Compound	Space group	Functional	Remark	Mean electron effective mass [electron masses]
TiSn2SiO8	C2/m	optB88-vdW	doubtful	1.55
HfZrGeTiO8	I-4, #82	DFT-PBE	-	2.38
ordered Sc0.5Al0.25In0.25N	Pmm2, #25	r2SCAN+rVV10	-	0.55
PbMg5TeSSe4	Cm, #8	DFT-r2SCAN	doubtful	0.44